## Sc4As3Se (Cmmm), on the lattice of Sc4As3S
r2SCAN meta-GGA results
room-temperature resistivity: 14.8 μΩ cm

## Mg2Al2Te4Se (P-3m1), +0.5% uniaxial strain along [1-100]
HSE06+D3 results
remark: doubtful: the cell may not be fully relaxed
cell length a: 4.143 Å
unit cell dimension c: 17.25 Å
crystallographic density D_x: 4.499 g/cc
nearest-neighbor distance averaged over all atoms: 2.650 Å
avg. transverse strain ε_T: -0.229 %